DFT results

A Zn atom (bonded to 3 O; to 4 O without the defect; 3.60 Å from the defect) at an O vacancy (charge +2; the missing O was bonded to 5 Zn; nearest metals Zn at 2.3 Å, Zn at 2.3 Å, Zn at 2.4 Å, Zn at 2.6 Å and Zn at 2.7 Å) in amorphous GaZnO_x (Ga/Zn = 1/5) was studied in DFT (r2SCAN) (remark: such values missed their lab check; a learned potential made the glass; includes a lasting rearrangement of the glass), where its ⁶⁷Zn quadrupolar coupling constant C_Q equals 52.1 MHz and its EFG asymmetry parameter η equals 0.33.
Within DFT (r2SCAN), a Zn atom (bonded to 4 O; 3.13 Å from the defect) at an O vacancy (charge +2; the missing O was bonded to 3 In and 1 Zn; nearest metals Zn at 2.4 Å, In at 2.4 Å, In at 2.5 Å, In at 2.7 Å and In at 2.9 Å) in a-InGaZnO (In:Ga:Zn = 1:3:6) (remark: such values missed their lab check; a learned potential made the glass; includes a lasting rearrangement of the glass) is found to have a ⁶⁷Zn quadrupolar coupling constant C_Q of 25.7 MHz and an EFG asymmetry parameter η of 0.88.